Computed values

| formula | case | method | remark | ETS relative to the gas-phase reactant [eV] |
|---|---|---|---|---|
| conversion of adsorbed Mo((CH3)3CN)2(N(CH3)2)2 into Mo((CH3)3CN)2(CH3NCH2)(N(CH3)2) and an H atom, both adsorbed, on molybdenum (321) precovered by 7.8 O atoms per square nanometre | 1.67 nm² cell | RPBE//rev-vdW-DF2 | the layer rearranges into a higher form than its reference, and a lower one may exist | 2.51 |
| reaction Ir(EtCp)(chd)* → Ir(EtCp)* + chd* on Ir(111) precovered with 5.0 O per nm² | 1.61 nm² cell, chd: 1,3-cyclohexadiene | optB88-vdW//rev-vdW-DF2 | the same calculation in rev-vdW-DF2 missed its lab check on clean surfaces' barriers; the path may rise further; any barrier to entering the layer is left out; only an estimate, as no saddle converged | -1.38 |